Calculated properties

Q: What does r2SCAN with independent particles and HSE06's gap, at long wavelengths give for RbTeO3 [I4mm] (gap: HSE06, wavelength: 589, thickness: 500)?
A: The n(0) (IPA) is 2.18 and the independent-particle birefringence Δn in the long-wavelength limit is 0.491.

Task: estimate the r2SCAN+U with independent particles and r2SCAN+U's gap, at long wavelengths result for MgBeTi$_2$V$_2$O$_8$ [C222$_1$] (gap: own, wavelength: 589, thickness: 30).
Answer: n(0) (IPA) 2.67 and independent-particle birefringence Δn in the long-wavelength limit 0.132

Task: estimate the r2SCAN with independent particles and HSE06's gap, at long wavelengths result for AgCuF$_5$ [C2/c] (gap: HSE06, wavelength: 193, thickness: 500).
Answer: n(0) (IPA) 2.31 and independent-particle birefringence Δn in the long-wavelength limit 0.907

Q: What does r2SCAN with independent particles and HSE06's gap, at long wavelengths give for BiInO3 [Pna21] (gap: HSE06, wavelength: 589, thickness: 500)?
A: The n(0) (IPA) is 2.26 and the independent-particle birefringence Δn in the long-wavelength limit is 0.065.

Q: What does r2SCAN with independent particles and G0W0's gap, at long wavelengths give for ZnAl$_2$Te$_4$ (zinc aluminum telluride) [I$\bar{4}$2m] (gap: G0W0, wavelength: 193, thickness: 500)?
A: The n(0) (IPA) is 2.60 and the independent-particle birefringence Δn in the long-wavelength limit is 0.021.

Q: What does r2SCAN with independent particles and r2SCAN's gap, at long wavelengths give for CaLu$_2$O$_4$ [Pnma] (gap: own, wavelength: 589, thickness: 500)?
A: The n(0) (IPA) is 2.03 and the independent-particle birefringence Δn in the long-wavelength limit is 0.045.

Q: What does r2SCAN with independent particles and HSE06's gap, at long wavelengths give for SiAs$_5$ [P2/m] (gap: HSE06, wavelength: 589, thickness: 500)?
A: The n(0) (IPA) is 3.37 and the independent-particle birefringence Δn in the long-wavelength limit is 0.303.

Q: What does r2SCAN with independent particles and G0W0's gap, at long wavelengths give for AlSbO$_4$ (aluminium antimonate) [Cmm2] (gap: G0W0, wavelength: 589, thickness: 500)?
A: The n(0) (IPA) is 1.82 and the independent-particle birefringence Δn in the long-wavelength limit is 0.078.